Computed values

A surface O atom (bonded to 3 Al, and to Mg of the adsorbate; 0.1 Å below the adsorbate-free surface's top heavy atom; one of 3 alike) beside intact adsorbed MgCp2 on clean (0001) face of Al₂O₃ in the alpha phase (at a coverage of 0.73/nm²) was studied in r2SCAN+rVV10 (remark: partly dissociated, with a bond stretched by over 18%), where its shortest bond length O-Al equals 1.80 Å, its longest bond length O-Al equals 1.97 Å and its bond length O-Mg (to the adsorbate) equals 2.07 Å.